formula & symmetry & case & method & remark & magnetic moment per atom [μB/atom] & measured \\
\hline
monoclinic NiRh$_7$Pd$_2$ & #5 & +1.6% biaxial strain in the (001) plane, other dimensions held & DFT-PBEsol & - & 0.10 & - \\
A15 iron & - & - & r2SCAN-L & - & 2.52 & Fe (bcc ferrite (α)): saturation moment per atom = 2.22 μB \\
monoclinic Co$_3$Pt$_3$Cu & #8 & +2.25% shear strain between [001] and [010] & DFT-PBEsol & - & 0.91 & - \\
monoclinic BaFe$_2$Sb$_4$O$_{14}$ & #15 & - & rev-vdW-DF2 & - & 0.38 & - \\
rhombohedral manganese tribromide & #148 & spins alternating (10-10) planes & optPBE-vdW & - & 0.00 & - \\
orthorhombic Zr$_3$NbMn$_4$ & #47 & - & DFT-PBEsol & - & 0.18 & - \\
triclinic Cr$_4$Al$_{11}$ & #2 & - & SOGGA & doubtful: the cell's symmetry or starting geometry may have kept it from a lower structure & 0.24 & - \\
MnPt3Ni4 & P4/mmm & -0.5% biaxial strain in the (001) plane & DFT-HSE06 & not the ground state & 1.10 & - \\
tetragonal SmCr$_2$Si$_2$ & #139 & - & DFT-PBEsol & doubtful: the run may have ended in a false, metastable or unconverged electronic or spin state & 1.23 & - \\
MgVN2 & P63/mmc & on the lattice of MgMoN2 & AM05 & - & 0.16 & - \\
cubic barium manganese tungstate & #225 & at 10 GPa & SCAN & - & 0.50 & - \\
orthorhombic WCrPt$_6$ & #25 & - & DFT-r2SCAN & - & 0.00 & - \\
trigonal CuZn$_5$O$_6$ & #156 & - & LAK & - & 0.08 & - \\
NbMnNi2 & I4/mmm & - & DFT-PBEsol & - & 0.55 & - \\
Np2Pt2Tl & P4/mbm & - & PBEsol+SOC & not the ground state & 1.26 & - \\
tetragonal FeCo$_3$Al$_2$ & #123 & - & DFT-r2SCAN & - & 0.86 & - \\
tetragonal Y$_2$Mn$_3$CoSi$_4$ & #115 & - & DFT-PBEsol & - & 0.48 & - \\
tetragonal MnFePdNi$_9$ & #99 & - & DFT-PBEsol & - & 0.97 & - \\
tetragonal Sr$_3$Cu$_2$Fe$_2$O$_5$Se$_2$ & #139 & - & r2SCAN+SOC & - & 0.66 & - \\
NpGa3 & P4/mmm & +2.25% uniaxial strain along [110], other dimensions held & PBEsol+SOC & not the ground state & 0.00 & - \\
Sr2RuZnO6 & I4/m & - & DFT-PBEsol & - & 0.20 & - \\
hexagonal CrAu$_3$ & #194 & spins 90° spiral & BLYP & - & 0.00 & - \\
tetragonal MnPd & #123 & +3% biaxial strain in the (001) plane & EV93 & not the ground state & 2.23 & - \\
cubic Y$_2$Mo$_2$O$_7$ & #227 & at 5 GPa & DFT-r2SCAN & - & 0.36 & - \\